Calculated properties

α-cristobalite SiO₂(101) with a single-silanol density of 4.9 nm⁻², band of the O-H stretch of OH bonded to Si (one mode per cell) at the reacting site before the step Zn-O-H* + HfCl4 → Zn-O-HfCl3* + HCl (earlier: ZnMe2 binds at O-H and loses Me as CH4, then H2O replaces the grafted group's Me with OH, releasing CH4), simulation cell of 1.6 nm² by r²SCAN+rVV10 (remark: such values missed their lab check in r2SCAN+rVV10) => wave number (harmonic) 3786 cm-1, ν_anh (Morse estimate) 3598 cm-1, ν̃_harm with H replaced by ²H 2757 cm-1